Simulation summary

a free-standing (011) slab of monoclinic (P21/c) ZrO2 with 10 cation layers (zero adsorbate coverage) was studied in r2SCAN+rVV10 (remark: not checked against measurements), where its cation interlayer distance d_1,2, counted from the surface and averaged over the two sides of the slab equals 1.287 Å, its cation interlayer distance d_2,3, counted from the surface and averaged over the two sides of the slab equals 2.272 Å, its cation interlayer distance d_3,4, counted from the surface and averaged over the two sides of the slab equals 1.507 Å, its cation interlayer distance d_4,5, counted from the surface and averaged over the two sides of the slab equals 2.168 Å and its cation interlayer distance d_5,6, counted from the surface and averaged over the two sides of the slab equals 1.534 Å. Within r2SCAN+rVV10, a free-standing (100) film of 6 cation layers cut from antipolar orthorhombic (Pbca) Hf0.5Zr0.5O2 (indexed on a 10.0 × 5.2 × 5.1 Å cell, Hf and Zr in alternate planes, 2×1 cell, bare) (remark: not checked against measurements) is found to have a cation interlayer distance d_1,2, counted from the surface and averaged over the two sides of the slab of 2.435 Å, a cation interlayer distance d_2,3, counted from the surface and averaged over the two sides of the slab of 2.683 Å and a cation interlayer distance d_3,4, counted from the surface and averaged over the two sides of the slab of 2.329 Å. a free-standing (10-10) film of 6 cation layers cut from wurtzite (P63mc) ZnO (2×1 cell, with 2 NH3 taken up on each face per 34 Å² cell) was studied in r2SCAN+rVV10 (remark: not checked against measurements), where its cation interlayer distance d_1,2, counted from the surface and averaged over the two sides of the slab equals 2.824 Å, its cation interlayer distance d_2,3, counted from the surface and averaged over the two sides of the slab equals 2.800 Å and its cation interlayer distance d_3,4, counted from the surface and averaged over the two sides of the slab equals 2.797 Å. a free-standing (110) film of 4 cation layers cut from rutile (P42/mnm) TiO2 (2×1 cell, with 1 × (O replaced by 2 F) on each face per 38 Å² cell) was studied in r2SCAN+rVV10 (remark: not checked against measurements), where its cation interlayer distance d_1,2, counted from the surface and averaged over the two sides of the slab equals 3.300 Å and its cation interlayer distance d_2,3, counted from the surface and averaged over the two sides of the slab equals 3.277 Å. a free-standing (111) film of 5 cation layers cut from monoclinic (P21/c) HfO2 (bare) was studied in r2SCAN+rVV10 (remark: not checked against measurements), where its cation interlayer distance d_1,2, counted from the surface and averaged over the two sides of the slab equals 2.803 Å and its cation interlayer distance d_2,3, counted from the surface and averaged over the two sides of the slab equals 2.815 Å. Within r2SCAN+rVV10, a free-standing (100) film of 8 cation layers cut from rock salt (Fm-3m) MgO (2×2 cell, with 1 × (3 O replaced by 2 N) on each face per 35 Å² cell) (remark: not checked against measurements) is found to have a cation interlayer distance d_1,2, counted from the surface and averaged over the two sides of the slab of 2.175 Å, a cation interlayer distance d_2,3, counted from the surface and averaged over the two sides of the slab of 2.104 Å, a cation interlayer distance d_3,4, counted from the surface and averaged over the two sides of the slab of 2.097 Å and a cation interlayer distance d_4,5, counted from the surface and averaged over the two sides of the slab of 2.093 Å. a freestanding (100) film of cubic-phase CeO2 (fluorite, space group Fm-3m) with a thickness of 7 cation layers (zero adsorbate coverage) was studied in r2SCAN+rVV10 (remark: not checked against measurements), where its cation interlayer distance d_1,2, counted from the surface and averaged over the two sides of the slab equals 2.747 Å, its cation interlayer distance d_2,3, counted from the surface and averaged over the two sides of the slab equals 2.722 Å and its cation interlayer distance d_3,4, counted from the surface and averaged over the two sides of the slab equals 2.716 Å. Within r2SCAN+rVV10, a substrate-free (010) film of beta-Ga2O3 (C2/m) made up of 10 cationic layers (both surfaces with 2 × (2 F in place of one O) per 69 Å² cell each, indexed to a 12.2 Å × 3.0 Å × 5.8 Å cell) (remark: not checked against measurements) is found to have a separation of cation layers 1 and 2 (layer 1 at the face with the higher vacuum level) of 1.376 Å, a separation of cation layers 2 and 3 (layer 1 at the face with the higher vacuum level) of 1.590 Å, a separation of cation layers 3 and 4 (layer 1 at the face with the higher vacuum level) of 1.498 Å, a separation of cation layers 4 and 5 (layer 1 at the face with the higher vacuum level) of 1.538 Å, a separation of cation layers 5 and 6 (layer 1 at the face with the higher vacuum level) of 1.507 Å and a separation of cation layers 6 and 7 (layer 1 at the face with the higher vacuum level) of 1.536 Å.